* ScZrRu2 [P4/mmm]: OFR2 formation energy -0.65 eV/atom
* Y4Cu2LiAgC2 [I4/mmm]: PET-OMAD-S (machine-learned potential) formation energy -0.13 eV/atom
* Fr2Cd2BrCl5 [Amm2]: r²SCAN formation energy -1.74 eV/atom
* B5N4P [Imm2]: RPA@r2SCAN formation energy -0.80 eV/atom
* Y2Ni6B [Fm-3m]: optB86b-vdW (remark: doubtful: it includes the strain energy of another functional's geometry) formation energy -0.43 eV/atom
* HfCuGa2 [P4/mmm]: GGA-PBEsol formation energy -0.41 eV/atom
* MgV2Ga4 [I4/mmm]: r2SCAN+rVV10 formation energy -0.22 eV/atom
* LiBa2TiO6 [Fm-3m]: r²SCAN formation energy -2.40 eV/atom
* SnPb5O8 [P-1]: r2SCAN+rVV10 formation energy -1.35 eV/atom
* YTaN2 [P6_3/mmc]: MACE-MPA-0 (machine-learned potential) formation energy -1.51 eV/atom
* Ca2PdO4 [Cmmm]: r2SCAN+D3(BJ) formation energy -2.17 eV/atom
* CaGaH5 [F-43m]: MS2 (remark: doubtful: it includes the strain energy of another functional's geometry) formation energy -0.11 eV/atom